First-principles data

[AM05] tetragonal RbKBa2P2 (P-4m2, no. 115): E_form = -0.61 eV per atom